We ran HSE06 on Nd-doped tetragonal (P42/nmc) ZrO2 with Nd on 18.8% of cation sites and compensating vacancies on 4.69% of O sites (fully relaxed, single Zr26Nd6O61 SQS) (remark: the same calculation in r2SCAN+rVV10 missed its lab check; the tetragonal cell is distorted, and is tetragonal only on average; nearer to cubic than to tetragonal) and found that its direction-averaged clamped-strain static permittivity is 31.7, its ε_min^S (static, smallest principal value) is 27.7, its second-largest principal static permittivity at constant strain is 30.8 and its largest principal static dielectric constant at fixed strain is 36.6.
When the reaction TiCpN* → TiN* + (Cp)* on N/Ti-terminated TiN(100) is calculated with rev-vdW-DF2 (remark: this method missed its lab check), the ETS − EIS, with the adsorbed reactant as initial state is 1.58 eV.
When gaseous AsOBr3 (name: tribromooxoarsenic) is calculated with ωB97M-V without VV10//ωB97X-D3(BJ), the molecular dipole moment is 2.90 D.
We ran PBEsol ΔSCF on r2SCAN+rVV10 geometries on a C atom (bonded to H, N and C; one of 2 alike) of intact adsorbed pyridine on amorphous HfO2 with 6.7 OH per nm² (coverage 0.84 per nm²) (remark: its lab check passed, but had no case like this; one small patch, and a learned potential made the glass) and found that its BE(C 1s) relative to E_vac of the surface prior to adsorption (single-line experimental calibration) is 290.44 eV.
We ran LAK on r2SCAN geometries on a Zn atom (bonded to 3 O and 1 H; to 4 O without the defect; 1.86 Å from the defect) at an O vacancy holding one H (charge +1; as H on metal; the missing O was bonded to 1 In, 1 Ga and 1 Zn; nearest metals Ga at 2.0 Å, Zn at 2.0 Å, In at 2.5 Å, Zn at 3.2 Å and In at 3.4 Å) in a-InGaZnO4 (remark: such values missed their lab check; a learned potential made the glass) and found that its C_Q (e²qQ/h) of ⁶⁷Zn is -25.4 MHz.
We ran rev-vdW-DF2//r2SCAN+rVV10 on the reaction H* + H* → H2(g) (recombinative desorption) with one atom from each of two neighbouring top atoms that aren't dimerised (GeH-H and GeH-H) on (2×1) phase of H-covered Si(001) (slab model with a 2.36 nm² lateral cell) (remark: not checked against measurements) and found that its reaction energy to the separated products is -0.15 eV, its ΔE(ads. products), pre-desorption reaction energy is -0.17 eV and its product desorption energy is 0.03 eV.
When a free-standing (100) slab of monoclinic (P21/c) Hf0.5Zr0.5O2 with 8 cation layers (alternating Hf and Zr planes, bare surfaces) is calculated with one-shot HSE06 on r2SCAN+rVV10 orbitals and geometries (remark: not checked against measurements; the k-mesh can miss a band edge), the VBM depth below the mean vacuum level of the two faces is 8.27 eV, the mean of the top- and bottom-surface EAs is 3.10 eV and the calculated bandgap energy (counting any surface states) is 5.17 eV.
When gaseous SrCl (name: strontium monochloride) is calculated with B2GP-PLYP-D3(BJ)//ωB97X-D3(BJ) (remark: not checked against measurements), the vertical ionisation energy (VIE) is 5.66 eV, the AIE is 5.61 eV, the vertical EA is 1.06 eV, the adiabatic electron affinity (EA_a) is 1.11 eV and the anion vertical electron detachment energy (VEDE) is 1.13 eV.
We ran HSE06-D3(BJ)//r2SCAN+rVV10 on the reaction C2H4(g) → C2H4* (addition to dangling bonds; one C atom bonds to each site) at neighbouring atoms of two dimers in one row (bare Ge and bare Ge) on clean (001) surface of silicon with 2×1 periodicity (slab model with a 2.36 nm² lateral cell) (remark: not checked against measurements; a state with two lone dangling bonds may have a lower, spin-polarized form) and found that its overall reaction energy, from the separated reactants to the product is -1.41 eV.
When the gas-phase reaction GeH3(NiPr2) → GeH3 + NiPr2 is calculated with a collision-limit estimate on r2SCAN-D4//PBE0-D3(BJ) (remark: not checked against measurements), the log10 of an upper bound on the high-pressure rate constant in s⁻¹ at 200 °C is -9.3, the log10 of an upper bound on the high-pressure rate constant in s⁻¹ at 300 °C is -4.4 and the log10 of an upper bound on the high-pressure rate constant in s⁻¹ at 400 °C is -1.0.
When HCl-treated bixbyite Y2O3(111) (bare before treatment, 1.5 HCl/nm² adsorbed) (periodic surface cell, 1.94 nm² in area) is calculated with r2SCAN+rVV10, the avg. Bader partial charge, added H on 1 O is 0.57 e and the r(H-O), average bond length for added H atoms bonded to 1 O is 0.961 angstrom.
When the β-Si3N4(0001) surface with NH2 and NH densities of 6.0 and 6.0 per nm², after 1.3 HF per nm² were adsorbed (periodic surface cell, 1.50 nm² in area) is calculated with r2SCAN+rVV10, the ⟨q_Bader⟩ before modification, lifted surface N bonded to 1 added H is -1.57 e and the Bader charge after modification (mean), lifted surface N bonded to 1 added H is -1.10 e.
When the silyl-transfer reaction B(CH3)3 + SiH4 → CH3B(CH3)SiH3 + CH4 in the gas phase is calculated with transition-state theory with Eckart tunneling on r2SCAN-D4//ωB97X-D3(BJ) (remark: not checked against measurements), the log10 of the high-pressure-limit rate constant (cm³ molecule⁻¹ s⁻¹) at 100 °C is -29.2, the log10 of the high-pressure-limit rate constant (cm³ molecule⁻¹ s⁻¹) at 200 °C is -25.8, the log10 of the high-pressure-limit rate constant (cm³ molecule⁻¹ s⁻¹) at 300 °C is -23.5 and the log10 of the high-pressure-limit rate constant (cm³ molecule⁻¹ s⁻¹) at 400 °C is -21.9.
When one F atom replacing one O atom in amorphous In-Zn oxide (In:Zn atomic ratio 1:2) (O site, original bond lengths Zn–O 2.02 Å, In–O 2.09 Å, In–O 2.13 Å, Zn–O 2.22 Å) is calculated with DD-PBE0 (remark: a learned potential made the glass; not checked against measurements; one site in one model; may include the glass's own relaxation; the ion has left its site, so it's more like an interstitial near a neutral vacancy), the trap depth Ec − Et (1+/1-) is 0.09 eV.
When interstitial N in Al2La (space group Fd-3m) is calculated with LAK + defect scattering theory (remark: not checked against measurements), the dilute-limit defect resistivity per at.% is 33.9 μΩ cm per at.%.
We ran r2SCAN + a Boltzmann-Landauer line model on a polycrystalline hcp Ru interconnect line with a 0.5 nm nonconducting liner (aspect ratio 2, 295 K, diffuse walls, grain length = line width) (remark: not checked against measurements; some of the line model's inputs missed their lab checks; the comparison may favor copper; the functionals differ widely on the bulk resistivity; the grain boundaries' resistance may not be converged) and found that its line resistance relative to a Cu line with a 2 nm liner, 10 nm wide trench is 0.968, its line resistance relative to a Cu line with a 2 nm liner, 20 nm wide trench is 1.73 and its line resistance relative to a Cu line with a 2 nm liner, 50 nm wide trench is 2.62.